Simulation summary

r2SCAN gives cubic Lu3In (No. 221) a net moment of 0.00 μB per atom.

r2SCAN predicts that rhombohedral Li7N2Cl (No. 166) has a net moment of 0.00 μB per atom.

r2SCAN gives orthorhombic BaBr2 a net moment of 0.00 μB per atom.

r2SCAN predicts that cubic Sc4PtGa12 (No. 229) has a net moment of 0.00 μB per atom.

r²SCAN+rVV10 predicts that orthorhombic SrThBr6 (No. 51) has a net moment of 0.00 μB per atom.

r²SCAN+rVV10 gives triclinic Ta3PoI5 (No. 2) a net moment of 0.00 μB per atom.

HSE06 gives monoclinic ordered ZnHf0.5Ti0.5N2 (No. 6) a net moment of 0.00 μB per atom.

r²SCAN+rVV10 gives orthorhombic Gd2OSe2 (No. 62) a net moment of 0.00 μB per atom.

r²SCAN+rVV10 predicts that monoclinic CaLaAgS3 (No. 12) has a net moment of 0.00 μB per atom.

HSE06 gives tetragonal KYW2O8 (No. 126) a net moment of 0.00 μB per atom.

r2SCAN gives orthorhombic NaNiO2 (No. 59) a net moment of 0.00 μB per atom.

r2SCAN gives orthorhombic La3Rh5B3 (No. 25) a net moment of 0.00 μB per atom.